optB88-vdW//r2SCAN+rVV10 gives the reaction O-H* + HfCp(OMe)3 → O-Hf(C5H5)(OMe)2* + MeOH (HfCp(OMe)3 = (cyclopentadienyl)trimethoxohafnium) at a full inhibitor layer of aniline (bound by aniline + OH* → C6H6N* + H2O; 4.2 per nm²), less one molecule per cell, on OH-terminated amorphous HfO2 (6.7 OH nm⁻²) (A = 1.19 nm² per cell) (remark: not checked against measurements; one patch of a glass that a learned potential made; the top may be a constrained point on the way into the layer) an apparent activation energy relative to the separated reactants of -0.58 eV and an increase in TS energy caused by the inhibitor, relative to the uninhibited surface, each at its best site of 1.28 eV.